Calculated properties

When Cs₄Si₂AsP₃ (space group Cm) is calculated with r2SCAN+D4 (remark: doubtful: it includes the strain energy of another functional's geometry), the formation enthalpy is -0.6 eV per atom. We ran HISS on Ni₂CuAl (space group Fmmm) and found that its calculated E_g is 0.0 eV.